First-principles data

DFT-PBEsol run on SrHfO3 perovskite (1 W_Hf + 1 Sr vacancy per 8 f.u.), most favorable arrangement found, cell and ions relaxed, space group P1, referred to pseudo-cubic axes a ≤ b ≤ c (remark: the same calculation in r2SCAN+rVV10 missed its lab check; the cell is polar, so this may be a frozen ferroelectric's response) finished: frequency of the soft mode polarized along a = 63 cm-1, soft phonon frequency for polarization along b = 210 cm-1, soft-mode frequency (E ∥ c) = 96 cm-1, relative contribution of the soft mode to the lattice dielectric constant along a = 0.11, fraction of the b-axis ionic permittivity due to the soft mode = 0.10, c-axis soft-mode contribution normalized to the c-axis ionic dielectric constant = 0.07
DFT (LDA) run on a (111) superlattice of perovskite BaTiO3 and BaZrO3, 2 and 2 cation planes in turn, stress-free, space group R-3m, pseudocubic axes a ≤ b ≤ c (remark: the same calculation in r2SCAN+rVV10 missed its lab check; functionals disagree on whether it's polar) finished: frequency of the soft mode polarized along a = 56 cm-1, soft phonon frequency for polarization along b = 56 cm-1, soft-mode frequency (E ∥ c) = 56 cm-1, relative contribution of the soft mode to the lattice dielectric constant along a = 0.84, fraction of the b-axis ionic permittivity due to the soft mode = 0.84, c-axis soft-mode contribution normalized to the c-axis ionic dielectric constant = 0.84
r2SCAN+rVV10 run on Ca4Ti3O10 (Ruddlesden-Popper), (001) epilayer, biaxial strain 0%, SG P21/c, ideal R-P axes, a ≤ b (remark: this method missed its lab check; the Ruddlesden-Popper cell can't hold tilts that may lower it; r2SCAN+rVV10 missed a lab check of how strain shifts anatase's soft mode) finished: frequency of the soft mode polarized along a = 78 cm-1, soft phonon frequency for polarization along b = 78 cm-1, soft-mode frequency (E ∥ c) = 228 cm-1, relative contribution of the soft mode to the lattice dielectric constant along a = 0.31, fraction of the b-axis ionic permittivity due to the soft mode = 0.31, c-axis soft-mode contribution normalized to the c-axis ionic dielectric constant = 0.26
DFT-PBEsol run on Zn-alloyed rock-salt MgO containing 4 Zn in place of Mg per 16 formula units, one quasi-random cell, stress-free, space group Fmm2, pseudocubic axes a ≤ b ≤ c (remark: the same calculation in r2SCAN+rVV10 missed its lab check) finished: frequency of the soft mode polarized along a = 375 cm-1, soft phonon frequency for polarization along b = 375 cm-1, soft-mode frequency (E ∥ c) = 357 cm-1, relative contribution of the soft mode to the lattice dielectric constant along a = 0.25, fraction of the b-axis ionic permittivity due to the soft mode = 0.25, c-axis soft-mode contribution normalized to the c-axis ionic dielectric constant = 0.34